DFT results

amorphous InGaZnO4 (cooled at 3 K/ps), O atom (bonded to 2 In and 2 Ga; 3.34 Å from the defect) at an O vacancy (charge 0; the missing O was bonded to 1 In, 1 Ga and 1 Zn; nearest metals Ga at 1.6 Å, Zn at 1.6 Å, In at 1.9 Å, Ga at 3.5 Å and Ga at 3.6 Å) by HSE06 on r2SCAN geometries (remark: such values missed their lab check; a learned potential made the glass) => ¹⁷O quadrupolar coupling constant C_Q 2.29 MHz
the aqueous oxidation of the Si-Sb bond of SiH2(OH)-SbH2 (a cluster model of antimony-doped silicon) by peracetic acid, 3 further explicit waters, etchant at 1 mol/L, multistep oxidation by r2SCAN-D4/SMD//B3LYP-D4 (remark: this method missed its lab check; the change with temperature is unreliable) => log10 of the Eyring rate constant per bond (s⁻¹) at 80 °C and 1 M etchant 2.3
antiferrodistortive STO, Tc-on-Ti substitution (Tc<sub>Ti</sub>), +2 charge state, S = 1/2, symmetry close to C1 by PBEsol on HSE06 geometries (remark: some of the distortion may be the host's own) => total oxygen spin population 0.32 electrons, total strontium spin population 0.01 electrons, total technetium spin population 0.59 electrons, total titanium spin population 0.08 electrons
Zn<sub>2</sub>SiO<sub>4</sub> glass, reaction Si-O + H2 → Si-H + H-O of one molecule with one Si-O bond, local environment of one typical 1.61 Å bond: 4 O around the attacked Si, 1 Si and 2 Zn around the leaving O, whose remaining bonds make 118° and 148° with that bond by r2SCAN+rVV10 (remark: this method missed its lab check on reaction energies; a learned potential made the glass; the search is unsure in glasses with a metal; reducing the cations instead may be far more favourable; the attacked bond doesn't fully break) => ΔG of reaction at 25 °C, 1 bar per gas 1.73 eV, ΔG of reaction at 400 °C, 1 bar per gas 2.22 eV, ΔG of reaction at 900 °C, 1 bar per gas 2.88 eV
diffusion of the pair of substitutional Zn and a vacancy on Ru sites along the Σ3 (112)[1-10] symmetric tilt grain boundary in CsCl-type RuAl by RPBE (remark: not checked against measurements) => migration energy along [1-10] 2.28 eV
Sc(N(CH3)2)3 adsorbed on Al/Sc-terminated Al3Sc(111) precovered with 5.4 C2H5 per nm², slab area 2.03 × 10⁻¹⁴ cm² per cell by optB88-vdW//rev-vdW-DF2 (remark: a rough estimate, and no saddle; the path's top lies elsewhere) => energy for the molecule to squeeze through the adlayer, with the gas-phase molecule as zero 1.25 eV
3C-silicon carbide (F-43m), Zn-on-Si substitution (Zn<sub>Si</sub>), 3C polytype, charge 0, spin 1, about C3v symmetry, nucleus: Si with 4 C at 1.87 to 1.90 Å, 1.87 Å from the atom with the most spin, mean of 6 alike by HSE06 hybrid DFT (remark: the isotropic part lacks core polarization) => ²⁹Si HFC A<sub>xx</sub> (principal value of smallest magnitude) 8.20 MHz, median-magnitude eigenvalue of A(²⁹Si) 10.2 MHz, ²⁹Si principal hyperfine coupling constant of largest magnitude 10.8 MHz
Pt(111) (clean surface), Cl atom (in BCl2; bonded to B) of the adsorbed product of the step BCl3 → BCl2* + Cl*, 0.94 nm⁻² coverage by r2SCAN+rVV10 (remark: the program warned about the relaxation's electronic state; the product may have lower forms) => internuclear distance of the chlorine-boron bond 1.78 angstrom, perpendicular height above the outermost heavy atom of the adsorbate-free substrate 3.0 angstrom
diffusion of the pair of substitutional Mn and a vacancy on Al sites along the (211) twin boundary in θ-CuAl2 by RPBE (remark: not checked against measurements; may depend on the cell's width; a lower path may exist) => migration energy along [01-1] 0.74 eV, in-plane migration barrier perpendicular to [01-1] 0.74 eV, minimum migration barrier over directions, relative to the bulk value -0.02 eV, migration barrier in the easiest direction minus the bulk's, plus the segregation energy -0.58 eV
clean m-HfO<sub>2</sub>(001), surface Hf atom (bonded to 6 O, and to Cl of the adsorbate; 1.0 Å below the adsorbate-free surface's top heavy atom) beside reacted Si2Cl6 (split into Cl4Si2 (on O) and 2 × Cl (on Hf)), 0.95 nm⁻² coverage by PBEsol ΔSCF on r2SCAN+rVV10 geometries (remark: its lab check passed, but had no case like this; the surface is metastable, as it has a lower form; other products may be lower; less sure for a transition metal in a compound) => XPS chemical shift of Hf 4f7/2 from the substrate component 0.14 eV
NH<sub>3</sub>* dissociation to NH<sub>2</sub>* + H* on PF<sub>3</sub>/Ru(0001) with 2.9 PF<sub>3</sub> species/nm², slab area 1.02 × 10⁻¹⁴ cm² per cell by harmonic transition-state theory on r2SCAN+rVV10//rev-vdW-DF2 (remark: the same calculation in rev-vdW-DF2 missed its lab check on clean surfaces' barriers; any barrier to entering the layer is left out) => log10 of the reactive uptake coefficient at 300 °C, excluding site blocking by the layer -1.0
T-phase (P42/nmc) Hf<sub>0.5</sub>Zr<sub>0.5</sub>O<sub>2</sub> (112) film with 8 layers of metal ions and vacuum on both sides, indexed using lattice parameters 3.6, 3.6 and 5.2 Å, alternating planes of hafnium and zirconium, uptake of 1 HCl per 37 Å² cell on each face by r2SCAN+rVV10 (remark: the same calculation in HSE06 missed its lab check; it may have no barrier to the lower form; sensitive to the arrangement of H; only metastable; the k-mesh can miss a band edge) => IE from the bulk valence band edge (higher-E<sub>vac</sub> face) 8.96 eV, bulk-based ionization potential (IP) of the surface with lower E<sub>vac</sub> 8.82 eV